Calculated properties

| Formula | Space group | System | Functional | Result |
|---|---|---|---|---|
| MnS4Sn | P2/m, #10 | shear strain of +4.5% between the [010] and [001] directions | DFT (r2SCAN) | DOS near EF (about ±0.2 eV) 0.044 states/eV per atom; spin polarization near the Fermi level 35.68 %; highest spin moment of any atom 3.203 μ_B |
| Ta3W5 | Im-3m | - | hybrid DFT (HSE06) | DOS near EF (about ±0.2 eV) 0.504 states/eV per atom |
| CoSn2 | I4/mcm | +3% uniaxial strain along [110], other dimensions held | MS2 | DOS near EF (about ±0.2 eV) 0.432 states/eV per atom |
| OTi6 | P-31m, #162 | [11-20] axis strained by +2%, remaining dimensions unchanged | DFT (r2SCAN) | DOS near EF (about ±0.2 eV) 0.710 states/eV per atom; strain energy per atom 4.247 meV atom⁻¹; applied uniaxial stress (σ > 0 for tension) 4.378 GPa |
| Cd2PtAg | P4/mmm | - | DFT-LDA | DOS near EF (about ±0.2 eV) 0.344 states/eV per atom |
| InB4N2As3 | R3m | - | DFT-LDA | DOS near EF (about ±0.2 eV) 0.132 states/eV per atom |
| GaLaZn | C2/m, #12 | - | hybrid DFT (HSE06) | DOS near EF (about ±0.2 eV) 0.356 states/eV per atom |
| Ag2AuMnS4 | I-42m, #121 | -0.5% (001) biaxial strain | hybrid DFT (HSE06) | DOS near EF (about ±0.2 eV) 0.340 states/eV per atom; spin polarization near the Fermi level 77.45 %; highest spin moment of any atom 3.848 μ_B |
| GeNTi2 | R-3m, #166 | - | hybrid DFT (HSE06) | DOS near EF (about ±0.2 eV) 0.455 states/eV per atom; mean Fermi velocity ⟨vF⟩ 5.400 10⁵ m/s |
| AgCuTi2 | P4mm, #99 | lattice fixed to that of Hf2AgCu | DFT (PBEsol) | DOS near EF (about ±0.2 eV) 0.686 states/eV per atom; mean Fermi velocity ⟨vF⟩ 3.346 10⁵ m/s |
| beta-CuPd | - | -1.5% biaxial strain in (111), no Poisson relaxation | TM | DOS near EF (about ±0.2 eV) 0.921 states/eV per atom; mean Fermi velocity ⟨vF⟩ 3.241 10⁵ m/s; strain energy per atom 9.959 meV atom⁻¹; ⟨σ∥⟩ (tension positive) -7.476 GPa |
| Pt6CuSb | Fm-3m | - | vdW-DF-C09 | DOS near EF (about ±0.2 eV) 0.743 states/eV per atom |
| ordered Ba0.5Sr0.5Ga2 | P6/mmm, #191 | - | SCAN | DOS near EF (about ±0.2 eV) 0.469 states/eV per atom |
| AgCa2Zn3 | R-3m, #166 | - | hybrid DFT (HSE06) | DOS near EF (about ±0.2 eV) 0.458 states/eV per atom |
| BaGe3Pd | I4mm, #107 | - | optB88-vdW | DOS near EF (about ±0.2 eV) 0.414 states/eV per atom |
| AuPd2V | P4/mmm, #123 | uniaxially strained by +0.75% along [100] | hybrid DFT (HSE06) | DOS near EF (about ±0.2 eV) 0.689 states/eV per atom; mean Fermi velocity ⟨vF⟩ 4.635 10⁵ m/s; strain energy per atom 0.036 meV atom⁻¹; applied uniaxial stress (σ > 0 for tension) 0.761 GPa |
| InLi2Pt | F-43m, #216 | - | DFT-LDA | DOS near EF (about ±0.2 eV) 0.345 states/eV per atom; mean Fermi velocity ⟨vF⟩ 8.957 10⁵ m/s |
| BaSrPd2Ga2Sn4 | Amm2 | - | DFT (r2SCAN) | DOS near EF (about ±0.2 eV) 0.351 states/eV per atom |
| As2Rh2Sr | I4/mmm, #139 | uniaxially strained by +3.6% along [001] | AM05 | DOS near EF (about ±0.2 eV) 0.530 states/eV per atom; strain energy per atom 3.953 meV atom⁻¹; applied uniaxial stress (σ > 0 for tension) 1.927 GPa |
| CoZr2 | I4/mcm, #140 | - | hybrid DFT (HSE06) | DOS near EF (about ±0.2 eV) 0.724 states/eV per atom |
| NiSiTa | F-43m, #216 | +2% (001) biaxial strain | DFT (PBEsol) | DOS near EF (about ±0.2 eV) 0.749 states/eV per atom; mean Fermi velocity ⟨vF⟩ 3.750 10⁵ m/s; direction-averaged ωp 4.608 eV; intraband plasma frequency ωp (E ∥ ab) 4.552 eV; ħω_p,c 4.718 eV; mean ρ0 × λ over crystal directions 9.358 10⁻¹⁶ Ω m² |
| Y2Ru2Zn | Immm | +1.2% shear strain between [010] and [100] | r2SCAN-L | DOS near EF (about ±0.2 eV) 0.858 states/eV per atom |
| AgSiSr | P63/mmc, #194 | - | HISS | DOS near EF (about ±0.2 eV) 0.579 states/eV per atom |
| Co2MoTaW2 | Fmm2, #42 | - | r2SCAN+rVV10 | DOS near EF (about ±0.2 eV) 0.819 states/eV per atom |